Simulation summary

Compound & Space group & Case & Theory & Work function [eV] \\
\hline
Au3In3Sn2 & Pmm2 & (110) surface, 4.8 Å film & WC & 4.40 \\